DFT results

At the DFT-r2SCAN level, PdTeSe2 (space group P2/c) shows an electrons per atom (filled shells, Pd 4d) of 8.8, a band centre from the Fermi level (filled shells, Pd 4d) of -3.78 eV, an electrons per atom (filled shells, Te 5s) of 1.9, a band centre from the Fermi level (filled shells, Te 5s) of -11.07 eV, an electrons per atom (filled shells, Te 5p) of 3.9 and a band centre from the Fermi level (filled shells, Te 5p) of -2.69 eV.
According to DFT-r2SCAN, Al15Pt6Sc2 (space group Cmcm, no. 63) has an electrons per atom (filled shells, Sc 3d) of 1.9, a band centre from the Fermi level (filled shells, Sc 3d) of -1.67 eV, an electrons per atom (filled shells, Pt 5d) of 9.0, a band centre from the Fermi level (filled shells, Pt 5d) of -4.47 eV, an electrons per atom (filled shells, Al 3p) of 2.2 and a band centre from the Fermi level (filled shells, Al 3p) of -3.66 eV.